DFT results

At the DFT (r2SCAN) level, B2 ZrIr shows a local spin moment on Ir of 0.00 μ_B.